Simulation summary

1. Ti6Rh2MnCo3 (space group I4mm, no. 107): DFT-PBEsol heat of formation -0.54 eV/atom
2. InSbS3 (space group Pmn21): rVV10 (remark: doubtful) harmonic mean of the directional hole effective masses 1.193 m_0
3. Pb2TeSe4S2 (space group C2): r2SCAN+rVV10 V/N 26.4 Å3/atom
4. Ba3Ti2S7 (space group I4/mmm, no. 139): PET-OMat-S (machine-learned potential) V/N 24.6 Å3/atom
5. Ca4Ga6O13 (space group I-43m, no. 217): MACE-MPA-0 (machine-learned potential) V/N 16.4 Å3/atom
6. NaLi2BN2 (space group I4/mmm, no. 139): HSEsol calculated direct gap E_g,dir 3.747 eV
7. PbBr2 (space group Fm-3m, no. 225): DFT (LDA) (remark: without LO-TO splitting) top zone-centre optical mode 121 cm⁻¹
8. Cs2AlCl5 (space group P4/mmm, no. 123): DFT-PBEsol B_0 13 GPa
9. YSc3C2S2 (space group P3m1): SevenNet-0 (machine-learned potential) lowest ω_opt(Γ) (< 0 if imaginary) 88.15 cm⁻¹
10. HfNbN2 (space group P-3m1, no. 164), on the lattice of HfZrN2: LAK electronic density of states near the Fermi level (within about 0.2 eV) 0.139 states/eV per atom
11. CdSiP2 (space group I-42d), +0.5% uniaxial strain along [100]: DFT-PBEsol strain energy per atom 0.127 meV per atom, applied uniaxial stress (σ > 0 for tension) 0.392 GPa
12. α-BaZrP2O8 (space group C2/m, no. 12): DFT (LDA) V/N 14.4 Å3/atom
13. HfZr2Co6Sn3 (space group Immm, no. 71): DFT (r2SCAN) ρ 9.720 g/cc, mean distance to the closest neighbouring atom 2.697 Å, unit-cell parameter a 4.417 Å, unit-cell parameter b 6.250 Å, cell length c 13.25 Å, average nearest-neighbor distance at the 8-coordinate Hf site 2.693 Å
14. MgZn5S3Se3 (space group P3m1), +1.2% biaxial strain in the (0001) plane: DFT (r2SCAN) static relative permittivity 8.8
15. Co4GaAlSn2 (space group Pmmm): DFT (r2SCAN) (remark: doubtful: two programs disagree under PBEsol) formation energy referenced to the Pmmm phases of Co4GaAl3 and Co4GaSn3 12.11 meV per atom
16. BaPdH6 (space group R-3m, no. 166): revTPSS harmonic mean of the directional hole effective masses 0.508 m_0
17. 1T-SnS2, +1.6% biaxial strain in the (10-10) plane: HSE06+D3 cell length c 6.174 Å, ρ 4.220 g/cc, mean distance to the closest neighbouring atom 2.545 Å, shortest center-to-vertex distance in the Sn coordination polyhedron 2.545 Å, d_max from Sn to its first coordination shell 2.573 Å, relative change in the (10-10) interplanar spacing -0.490 %; vs experiment: unstrained SnS2 (hexagonal, P-3m1): density 4.51 g/cm³; unstrained SnS2 (trigonal, P-3m1): a = 3.64, c = 5.87 Å
18. Ag4Cd2Si2SeS7 (space group Pm, no. 6): hybrid DFT (HSE06) heat of formation -0.57 eV/atom
19. CaNiGe (space group P4/nmm, no. 129): WC heat of formation -0.57 eV/atom
20. BeTlAlSe4 (space group I-4, no. 82): DFT (LDA) heat of formation -0.57 eV/atom
21. GeSi7 (space group P3m1, no. 156), -1.5% biaxial strain in the (10-10) plane, other dimensions held: r2SCANh calculated direct gap E_g,dir 1.593 eV
22. SnGe3 (space group R-3m, no. 166), +2% uniaxial strain along [11-20]: GFN1-xTB (tight binding) strain energy per atom 2.151 meV per atom, applied uniaxial stress (σ > 0 for tension) 1.223 GPa
23. PtPd3 (space group Cmmm, no. 65): DFT-PBEsol (remark: without LO-TO splitting) top zone-centre optical mode 236 cm⁻¹
24. rock-salt SrO, +1.6% biaxial strain in the (001) plane, other dimensions held: DFT (r2SCAN) lowest ω_opt(Γ) (< 0 if imaginary) 181.9 cm⁻¹, orientationally averaged electronic relative permittivity ε_r,∞ 3.503, polarization-averaged long-wavelength refractive index 1.871, birefringence n_∥ − n_⊥ relative to the optic axis 0.002; vs experiment: unstrained SrO (Fm-3m): refractive index 1.87 (at 589.3 nm, 293 K); unstrained SrO (rocksalt, Fm-3m): electronic permittivity 3.46
25. Cu2PbTe3 (space group Imm2, no. 44): PET-OMat-S (machine-learned potential) lowest ω_opt(Γ) (< 0 if imaginary) 30.05 cm⁻¹
26. Rb2AuAgS2 (space group C2/m, no. 12): mTASK electron band mass 0.54 m_0
27. wurtzite ZnTe (space group P63mc), +1.2% biaxial strain in the (10-10) plane: DFT-PBEsol (remark: doubtful) orientationally averaged electronic relative permittivity ε_r,∞ 8.820, polarization-averaged long-wavelength refractive index 2.970; vs experiment: unstrained ZnTe (F-43m): electronic permittivity 7.3 (optical dielectric constant); unstrained ZnTe (cubic (-43m), F-43m): refractive index 2.91 (at 700 nm)
28. Ti2SnSSe5 (space group P3m1, no. 156), on the lattice of Hf2SnSSe5: HSE06+D3(BJ) calculated bandgap energy 0.64 eV
29. Pb2SSe (space group I-42d): hybrid DFT (HSE06) (remark: without LO-TO splitting) top zone-centre optical mode 189 cm⁻¹
30. AgCuGa2O4 (space group P-6m2, no. 187), -2.4% biaxial strain in the (0001) plane: GLLB-SC calculated direct gap E_g,dir 2.288 eV
31. CsPbCO3F (space group P-6m2), +0.5% biaxial strain in the (0001) plane: PBEsol+SOC calculated direct gap E_g,dir 2.787 eV
32. Hf2ZrRh6Ga3 (space group Immm, no. 71): hybrid DFT (HSE06) calculated bandgap energy 0.00 eV